HSE06 ΔSCF on r2SCAN geometries run on amorphous In-Ga-Zn oxide (In:Ga:Zn = 1:4:1), O atom (of a hydroxyl; neighbours Ga at 1.85 Å (which has 4 O), Ga at 2.10 Å (5 O), In at 2.37 Å (5 O); H at 1.014 Å; 1.01 Å from the defect) at interstitial H (charge -1; as a hydroxyl; nearest metals Ga at 2.2 Å, Ga at 2.7 Å, Ga at 2.7 Å, Ga at 2.8 Å and In at 3.0 Å) (remark: a learned potential made the glass; metals trap two of the electrons, and in HSE06 such forms are almost never as stable as charge +1; includes a lasting rearrangement of the glass; without the cell's charged background, about 0.2 eV higher per unit of positive charge) finished: ΔBE(O 1s) relative to the O mean in the defect-free film = 0.50 eV
r2SCAN ΔSCF on r2SCAN+rVV10 geometries run on fluorinated monoclinic HfO2(001), with 7.6 bridging F per nm², O atom (in C5HF6O2; bonded to C, and to Hf of the surface; one of 2 alike) of reacted hexafluoroacetylacetone (enol) (split into C5HF6O2 (on Hf) and H (on O)), coverage 0.95 per nm² (remark: not checked against measurements; one of several forms of this termination; the surface is metastable, as it has a lower form; other products may be lower) finished: O 1s binding energy shift with respect to O bonded to C in Hhfac vapor = -1.04 eV, initial-state part of the O 1s shift (relative to O bonded to C in gaseous Hhfac) = 0.21 eV, screening (final-state) part of the O 1s binding-energy shift vs. O bonded to C in gas-phase hexafluoroacetylacetone = -1.25 eV